Simulation summary

monoclinic ordered Bi3Te1.5S2.5 in Cm, no. 8 by DFT (LDA) -> average DOS within approximately ±0.4 eV of the Fermi level 0.273 states/eV per atom